Computed values

With ωB97M-V/SMD//B3LYP-D4, we obtain for the aqueous-phase F⁻ attack that cleaves the Si–N bond of the SiN_x model cluster SiF3-NHSiF3 (3 additional explicit water molecules, 1 M etchant, associative mechanism) (remark: this method missed its lab check) an electronic energy change from the isolated reactants to the fourth TS (cleavage of the silicon–nitrogen bond) of -123.5 kJ/mol and a product complex (PC) electronic energy relative to infinitely separated reactants of -144.7 kJ/mol.